formula  case  functional  remark  ¹⁷O QCC (C_Q) [MHz]
a-InGaZnO4 (low density, 4.75 g/cc)  O atom (bonded to 2 Ga and 1 Zn at 1.83 to 1.95 Å), no defects, quench #8  HSE06 on r2SCAN geometries  such values missed their lab check; a learned potential made the glass; the sign means little, as η is near 1  -5.29